{"formula": "monoclinic hafnia", "sg": "P21/c, No. 14", "case": "scandium-vacancy pair (ScHf–VO), on the O site with 4 Hf neighbours at a mean 2.20 Å, net spin 1 μB at charge 0 and 0 μB at charge -1, in a metastable form at charge 0", "xc": "HISS", "mass-weighted displacement ΔQ between charge states 0 and -1 [amu^½ Å]": 2.81, "maximum atomic displacement between charge states 0 and -1 [Å]": 0.11}
{"formula": "low quartz (silica)", "case": "iridium-for-silicon substitution (IrSi), charge -2, spin 1/2, about C1 symmetry, nucleus: Si with 4 O at 1.58 to 1.65 Å, 2.96 Å from the atom with the most spin", "xc": "DD-PBE0 on HSE06 geometries", "atomic spin population (Voronoi partitioning) [electrons]": -0.003}